Computed values

## SiH3(NEt2) adsorbed on bare monoclinic HfO2(-111), 0.76 intact molecules per nm²
ωB97M-V//r²SCAN+rVV10 results
remark: not checked against measurements
E$_{slab}$+ads − E$_{slab}$ − E$_{ads}$,free: -2.00 eV

## HBr adsorbed on amorphous SiO2 with 4.1 F per nm², coverage 0.69 per nm², intact
HSE06-D3//r²SCAN+rVV10 results
remark: not checked against measurements; one small patch, and a learned potential made the glass; the surface is metastable, as it has a lower form
E$_{slab}$+ads − E$_{slab}$ − E$_{ads}$,free: -0.36 eV

## CH4 adsorbed on Mo(110), with half a layer of O in threefold hollows (2×1), coverage 0.89 per nm², intact
rev-vdW-DF2 results
remark: not checked against measurements
E$_{slab}$+ads − E$_{slab}$ − E$_{ads}$,free: -0.16 eV

## CF$_{3}$ on Si(100)-(2×1) with each dimer atom capped by a single Cl, 0.85 intact molecules per nm²
HSE06-D3//r²SCAN+rVV10 results
remark: not checked against measurements; a bond of the surface opens
E$_{slab}$+ads − E$_{slab}$ − E$_{ads}$,free: -0.24 eV

## C$_{2}$H$_{4}$ on Ru(10$\bar{1}$5)
RPBE//rev-vdW-DF2 results
remark: the same calculation in rev-vdW-DF2 missed its lab check
chemisorption or physisorption energy (negative if bound): -1.10 eV
formation energy ΔE$_{f}$ with respect to gaseous CH$_{4}$ and H$_{2}$: 1.33 eV

## adsorption structure of AlCl₃ on bare, non-hydroxylated α-Al₂O₃(1-102), molecular adsorption, coverage 0.82 nm⁻²
r²SCAN+rVV10 results
remark: not checked against measurements; counts from the monomer, though the vapour can be largely dimers
E$_{slab}$+ads − E$_{slab}$ − E$_{ads}$,free: -3.64 eV